Task: estimate the r²SCAN result for the (210) surface of Zr₃Si₂ (P4/mbm).
Answer: surface energy per unit area 2.23 J m⁻²

Task: estimate the r2SCAN+rVV10 result for the (211) surface of RhAu₇ (Fm3̄m).
Answer: surface energy per unit area 1.53 J m⁻²

Q: What does r2SCAN+rVV10 give for the (101) surface of Ag₂BeSnTe₄ (I4̄2m) (remark: perhaps lowered by a distortion)?
A: The surface energy per unit area is 0.42 J m⁻².

Task: estimate the r2SCAN+rVV10 result for the (221̄) surface of Ca₂V₃O₈ (C2/m).
Answer: surface energy per unit area 1.01 J m⁻²

Task: estimate the r2SCAN+rVV10 result for the (310) surface of Zr₂Pd (I4/mcm).
Answer: surface energy per unit area 2.03 J m⁻²

Task: estimate the r²SCAN result for the (102) surface of CuMgInTe₃ (P4̄).
Answer: surface energy per unit area 0.42 J m⁻²

Q: What does r²SCAN give for the (112̄0) surface of HfZr₂ (P6/mmm)?
A: The surface energy per unit area is 1.96 J m⁻².

Q: What does r²SCAN give for the (0001) surface of CrNi₁₅Si₂₄ (P3m1)?
A: The surface energy per unit area is 1.74 J m⁻².

Task: estimate the r²SCAN result for the (013) surface of La2Au (Pnma).
Answer: surface energy per unit area 0.92 J m⁻²

Task: estimate the r²SCAN result for the (001) surface of V₈N (C2/m).
Answer: surface energy per unit area 2.84 J m⁻²

Task: estimate the r2SCAN+rVV10 result for the (12-32) surface of Ba4IrO6 (R-3c).
Answer: surface energy per unit area 1.02 J m⁻²

Task: estimate the PBEsol result for the (001) surface of YbAu3 (Pmmn).
Answer: surface energy per unit area 0.91 J m⁻²

Q: What does r²SCAN give for the (112) surface of CsC2N3 (Pbcm)?
A: The surface energy per unit area is 0.11 J m⁻².

Task: estimate the r²SCAN result for the (105) surface of Fe₄Co (I4/mmm).
Answer: surface energy per unit area 2.66 J m⁻²

Task: estimate the r²SCAN result for the (213̄1) surface of Sr₃Ga₃SbSi₂O₁₄ (P321) (remark: may be polar).
Answer: surface energy per unit area 1.35 J m⁻²

Q: What does r²SCAN give for the (100) surface of Rh₆CuIn₃Ga₂ (Cmmm)?
A: The surface energy per unit area is 1.58 J m⁻².